Calculated properties

formula	space group	theory	remark	enthalpy of mixing ΔH_mix from the F-43m end members SiGe and SiC [meV/atom]
Si2GeC	P-4m2	vdW-DF-cx	doubtful: it includes the strain energy of another functional's geometry	405.0
Si4GeC3	P-43m	LDA	-	404.4